DFT results

compound & space group & system & theory & density of states N(E) averaged over approximately E$_F$ ± 0.4 eV [states/eV per atom] \\
\hline
AuTi$_2$ & I4/mmm, #139 & neutral interstitial H atom, 27-atom cell & PBEsol & 0.809 \\
Cu$_3$PS$_4$ & P$\bar{4}$3m, #215 & neutral missing P atom, 32-atom cell & LDA & 0.529 \\